[GGA-PBEsol] Σ = 5 (210) symmetric tilt boundary about [001] in fcc aluminum decorated with substitutional mercury, 1 Hg atom per 0.18 nm² of GB, loaded normal to the GB at 0 K, lateral dimensions fixed, 32-site bicrystal, minimum width 4.0 Å, GB spacing 15 Å, strain relative to the clean bicrystal length, tension positive: normal stress at 16.5% strain = 8.2 GPa, normal stress at 17.25% strain = 8.3 GPa
[GGA-PBEsol] interstitial O at the Σ9 (114)[1-10] symmetric tilt grain boundary in bcc W, one O atom per 0.21 nm² of boundary, pulled along its normal at 0 K with the lateral lattice held, 34-site bicrystal 4.5 Å across at its narrowest with boundaries 13 Å apart, strain counted from the clean bicrystal's length, tension positive (remark: not fully relaxed): normal stress at 15.75% strain = 19.5 GPa, normal stress at 16.5% strain = 19.5 GPa, normal stress at 18% strain = 19.6 GPa
[RPBE] Zr substituting for Ni at the Σ9 (221)[1-10] symmetric tilt grain boundary in CsCl-type NiAl, 1 Zr atom per 0.25 nm² of GB, loaded normal to the GB at 0 K, lateral dimensions fixed, 56-site bicrystal, minimum width 4.0 Å, GB spacing 14 Å, strain relative to the clean bicrystal length, tension positive (remark: a lower structure of the boundary may exist): normal stress at 0% strain = -7.7 GPa, normal stress at 3% strain = -0.6 GPa, normal stress at 6% strain = 5.0 GPa, normal stress at 9% strain = 9.0 GPa
[GGA-PBEsol] interstitial B at the Σ5 (310)[001] symmetric tilt grain boundary in bcc Mo, 1 B atom per 0.31 nm² of GB, loaded normal to the GB at 0 K, lateral dimensions fixed, 52-site bicrystal, minimum width 5.2 Å, GB spacing 13 Å, strain relative to the clean bicrystal length, tension positive (remark: not fully relaxed): normal stress at 16.5% strain = 22.6 GPa, normal stress at 18% strain = 21.8 GPa